r2SCAN gives MgZn4Se5 in I-4m2 a minimum optical phonon frequency ω_min at the Γ point (imaginary modes negative) of 49.15 cm⁻¹.

PBEsol gives Ga₂Al₄P₃Bi₃ in P4̄m2 (remark: without LO-TO splitting) a top zone-centre optical mode of 385 cm⁻¹.

r2SCAN gives indium sulfide in C2/m (biaxially strained by +2% in the (001) plane) a calculated minimum direct band gap of 1.395 eV. Measurements on unstrained In2S3 (β, I41/amd) find a smallest direct gap of 2.0 eV (300 K, optical).

r2SCAN gives AlBN₂ in R3m a calculated band-gap energy of 3.52 eV.

r2SCAN predicts that ZnCdSe2 in P3m1 (3 + 3 superlattice) has a cell volume per atom of 25.7 Å³/atom.

evGW0@r2SCAN gives Rb₂NaScCl₆ in Fm3̄m (using the Rb₂NaAlCl₆ cell parameters) a calculated band-gap energy of 8.11 eV.

BEEF-vdW gives ordered RbCl₀.₂₅Br₀.₇₅ in Pm3̄m (+1.2% axial strain in the [110] direction) (remark: without LO-TO splitting) a top zone-centre optical mode of 95 cm⁻¹.

vdW-DF3-opt2 predicts that Ti5Ru in P4/mmm has a cell volume per atom of 16.0 Å³/atom.

r2SCAN predicts that LaZn₂Al₂ in I4/mmm (remark: without LO-TO splitting) has a top zone-centre optical mode of 266 cm⁻¹.

r2SCAN+rVV10 predicts that Ca₄Ru₃IrGa₂Si₂ in Fmm2 (remark: doubtful: it includes the strain energy of another functional's geometry) has an energy relative to the composition-weighted average of Ca₂Ir₂GaSi and Ca₂Ru₂GaSi in their P4mm forms of -11.91 meV per atom.

mBEEF predicts that Cd₂MgS₂Te in Imm2 (remark: doubtful) has a hole conductivity effective mass (directional harmonic mean) of 0.471 mₑ.

PET-OMat-S (machine-learned potential) predicts that Hf₄IrAu in P4/mmm has a cell volume per atom of 19.8 Å³/atom.

r2SCAN gives pyrite-type RuS2 in Pa-3 (at 9 GPa) an incompressibility of 226 GPa.

rVV10 predicts that Y₃TaO₇ in Cmcm (remark: doubtful: it includes the strain energy of another functional's geometry) has a formation energy per atom of -3.65 eV/atom.

rVV10 predicts that InBiTa₂O₈ in P1̄ (remark: doubtful: it includes the strain energy of another functional's geometry) has a formation energy per atom of -2.47 eV/atom.

HISS+SOC predicts that LaSc₂In₂N₅ in Imm2 has a calculated band-gap energy of 2.29 eV.

PBEsol predicts that Hg2MgSTe2 in Cm has a formation energy per atom of -0.41 eV/atom.

r2SCAN gives Hf2O in P-3m1 a calculated band-gap energy of 0.00 eV.

r2SCAN predicts that BaSrCuO2Se in I4/mmm has a lattice parameter along the a axis of 5.614 Å, a cell length c of 14.48 Å, a mass per unit volume of 5.813 g/cm^3, a mean nearest-neighbour (NN) spacing of 2.432 Å and an average distance d_avg from Cu to the 4 nearest atoms of 1.985 Å.

HSE06+D3(BJ) predicts that TiZrPtS₆ in P3m1 has an elastic tensor component C13 of 18.05 GPa, an elastic tensor component C33 of 54.69 GPa, an elastic tensor component C44 of 23.68 GPa and an isotropic Poisson ratio (VRH) of 0.206.

PET-OMat-S (machine-learned potential) predicts that Rh₂PdZn₃ in P4/mmm has an elastic tensor component C44 of 87.73 GPa, an isotropic Poisson ratio (VRH) of 0.313, a speed of sound (longitudinal, polycrystalline) of 4.943 km/s, a S-wave velocity of the polycrystalline material of 2.578 km/s and an elastic-constant Debye temperature TD of 356.3 K.

PBEsol+SOC gives Pt₃Ge in Pm3̄m (using the Ni₃Ge cell parameters) a density of states within about 0.2 eV of the Fermi energy of 0.333 states/eV per atom.

r2SCAN+D3(BJ) gives PbCl4 in C2/c (at 3 GPa) a lattice parameter along the a axis of 11.41 Å, a lattice constant b of 5.012 Å, a cell length c of 9.859 Å, a mass per unit volume of 4.573 g/cm^3 and a mean nearest-neighbour (NN) spacing of 2.391 Å.

PBEsol gives Ba₂GaTaO₆ in Fm3̄m (using the Ba₂InTaO₆ cell parameters) (remark: without LO-TO splitting) a top zone-centre optical mode of 692 cm⁻¹.

HSE12s predicts that NbV₂RuN₄ in P3m1 has a calculated band-gap energy of 0.00 eV.

HSE06 gives KIrF6 in R-3m a magnetic moment of 0.25 μ_B/atom.

r2SCAN predicts that RbGaBr₃ in C2/m has a hole conductivity effective mass (directional harmonic mean) of 1.981 mₑ and a highest zone-center phonon frequency of the computed cell of 310.9 cm⁻¹.

HSE06 predicts that Cu₂Al in Cmmm (remark: doubtful: it relaxed to a cell whose proportions differ from the given one's by over 8%; without LO-TO splitting) has a top zone-centre optical mode of 298 cm⁻¹.

PBEsol gives Na₄Ca₄As₃P in P4̄3m (remark: doubtful) a hole conductivity effective mass (directional harmonic mean) of 2.811 mₑ.

r2SCAN predicts that HfZrTiN₂ in R3m has an e-ph resistivity at room temperature (I ∥ ab) of 50.38 uOhm cm, a phonon-induced electrical resistivity in the c direction at room temperature of 26.41 uOhm cm, an electron-phonon coupling constant λ of 0.373 and a mean free path of electrons at room temperature of 5.445 nm.

r2SCAN gives AuAgS₄ in P2/c a calculated minimum direct band gap of 1.009 eV.

PBEsol gives La₂CdSi in Fm3̄m an elastic-constant Debye temperature TD of 209.5 K.